{"formula": "gaseous ZrCl3(NMe2)", "case": "name: trichloro(dimethylamido)zirconium", "xc": "binary-encounter-Bethe (BEB) theory on G0W0 levels//ωB97X-D3(BJ)", "remark": "not checked against measurements", "10 eV total electron ionisation (EI) cross-section [Å²]": 0.0507, "12 eV total electron ionisation (EI) cross-section [Å²]": 0.422, "15 eV total electron ionisation (EI) cross-section [Å²]": 3.27, "20 eV total electron ionisation (EI) cross-section [Å²]": 8.67, "30 eV total electron ionisation (EI) cross-section [Å²]": 15.9, "50 eV total electron ionisation (EI) cross-section [Å²]": 21.7}
{"formula": "gaseous MoF3", "case": "name: molybdenum trifluoride", "xc": "binary-encounter-Bethe (BEB) theory on Hartree-Fock orbitals with an ωB97M-V threshold", "remark": "not checked against measurements", "10 eV total electron ionisation (EI) cross-section [Å²]": 0.00389, "12 eV total electron ionisation (EI) cross-section [Å²]": 0.165, "15 eV total electron ionisation (EI) cross-section [Å²]": 0.496, "20 eV total electron ionisation (EI) cross-section [Å²]": 1.29}
{"formula": "gaseous Ta(NtBu)(NH2)3", "case": "name: triamido(tert-butylimido)tantalum", "xc": "binary-encounter-Bethe (BEB) theory on G0W0 levels//ωB97X-D3(BJ)", "remark": "not checked against measurements", "10 eV total electron ionisation (EI) cross-section [Å²]": 0.585, "12 eV total electron ionisation (EI) cross-section [Å²]": 2.02, "15 eV total electron ionisation (EI) cross-section [Å²]": 5.32, "20 eV total electron ionisation (EI) cross-section [Å²]": 11.8, "30 eV total electron ionisation (EI) cross-section [Å²]": 20.5, "50 eV total electron ionisation (EI) cross-section [Å²]": 27.4}
{"formula": "gaseous Y(NH2)(OiPr)2", "case": "name: amidodiisopropoxoyttrium", "xc": "binary-encounter-Bethe (BEB) theory on Hartree-Fock orbitals with an ωB97M-V threshold", "remark": "not checked against measurements", "10 eV total electron ionisation (EI) cross-section [Å²]": 0.225, "12 eV total electron ionisation (EI) cross-section [Å²]": 0.870, "15 eV total electron ionisation (EI) cross-section [Å²]": 2.92, "20 eV total electron ionisation (EI) cross-section [Å²]": 8.30, "30 eV total electron ionisation (EI) cross-section [Å²]": 16.4, "50 eV total electron ionisation (EI) cross-section [Å²]": 23.6}
{"formula": "gaseous WClBr2", "case": "name: dibromochlorotungsten", "xc": "binary-encounter-Bethe (BEB) theory on G0W0 levels//ωB97X-D3(BJ)", "remark": "not checked against measurements", "10 eV total electron ionisation (EI) cross-section [Å²]": 0.314, "12 eV total electron ionisation (EI) cross-section [Å²]": 1.01, "15 eV total electron ionisation (EI) cross-section [Å²]": 3.88, "20 eV total electron ionisation (EI) cross-section [Å²]": 8.36, "30 eV total electron ionisation (EI) cross-section [Å²]": 13.6, "50 eV total electron ionisation (EI) cross-section [Å²]": 17.1}
{"formula": "gaseous BCl(OEt)", "case": "name: chloro(ethoxo)boron", "xc": "binary-encounter-Bethe (BEB) theory on G0W0 levels//ωB97X-D3(BJ)", "remark": "not checked against measurements", "10 eV total electron ionisation (EI) cross-section [Å²]": 0.158, "12 eV total electron ionisation (EI) cross-section [Å²]": 0.376, "15 eV total electron ionisation (EI) cross-section [Å²]": 1.44, "20 eV total electron ionisation (EI) cross-section [Å²]": 4.14, "30 eV total electron ionisation (EI) cross-section [Å²]": 8.17, "50 eV total electron ionisation (EI) cross-section [Å²]": 11.6}
{"formula": "gaseous RhClBr2", "case": "name: dibromochlororhodium", "xc": "binary-encounter-Bethe (BEB) theory on G0W0 levels//ωB97X-D3(BJ)", "remark": "not checked against measurements; a ground state's spin is unsure", "10 eV total electron ionisation (EI) cross-section [Å²]": 0.0342, "12 eV total electron ionisation (EI) cross-section [Å²]": 0.985, "15 eV total electron ionisation (EI) cross-section [Å²]": 3.66, "20 eV total electron ionisation (EI) cross-section [Å²]": 7.96, "30 eV total electron ionisation (EI) cross-section [Å²]": 13.2, "50 eV total electron ionisation (EI) cross-section [Å²]": 17.1}
{"formula": "gaseous Ir(PF3)", "case": "name: (trifluorophosphine)iridium", "xc": "binary-encounter-Bethe (BEB) theory on G0W0 levels//ωB97X-D3(BJ)", "remark": "not checked against measurements", "10 eV total electron ionisation (EI) cross-section [Å²]": 0.479, "12 eV total electron ionisation (EI) cross-section [Å²]": 1.57, "15 eV total electron ionisation (EI) cross-section [Å²]": 3.07, "20 eV total electron ionisation (EI) cross-section [Å²]": 5.51, "30 eV total electron ionisation (EI) cross-section [Å²]": 9.27, "50 eV total electron ionisation (EI) cross-section [Å²]": 12.5}
{"formula": "gaseous TiEt4", "case": "name: tetraethyltitanium", "xc": "binary-encounter-Bethe (BEB) theory on G0W0 levels//ωB97X-D3(BJ)", "remark": "not checked against measurements", "10 eV total electron ionisation (EI) cross-section [Å²]": 0.557, "12 eV total electron ionisation (EI) cross-section [Å²]": 1.70, "15 eV total electron ionisation (EI) cross-section [Å²]": 4.97, "20 eV total electron ionisation (EI) cross-section [Å²]": 11.9, "30 eV total electron ionisation (EI) cross-section [Å²]": 21.6, "50 eV total electron ionisation (EI) cross-section [Å²]": 28.8}
{"formula": "gaseous Nb(NH2)5", "case": "name: pentaamidoniobium", "xc": "binary-encounter-Bethe (BEB) theory on G0W0 levels//ωB97X-D3(BJ)", "remark": "not checked against measurements", "10 eV total electron ionisation (EI) cross-section [Å²]": 0.567, "12 eV total electron ionisation (EI) cross-section [Å²]": 2.04, "15 eV total electron ionisation (EI) cross-section [Å²]": 4.63, "20 eV total electron ionisation (EI) cross-section [Å²]": 9.20, "30 eV total electron ionisation (EI) cross-section [Å²]": 15.2, "50 eV total electron ionisation (EI) cross-section [Å²]": 20.0}
{"formula": "gaseous Hf(SiH3)(NMe2)3", "case": "name: tris(dimethylamido)(silyl)hafnium", "xc": "binary-encounter-Bethe (BEB) theory on Hartree-Fock orbitals with an ωB97M-V threshold", "remark": "not checked against measurements", "10 eV total electron ionisation (EI) cross-section [Å²]": 0.706, "12 eV total electron ionisation (EI) cross-section [Å²]": 2.08, "15 eV total electron ionisation (EI) cross-section [Å²]": 5.23, "20 eV total electron ionisation (EI) cross-section [Å²]": 11.9, "30 eV total electron ionisation (EI) cross-section [Å²]": 22.0, "50 eV total electron ionisation (EI) cross-section [Å²]": 29.9}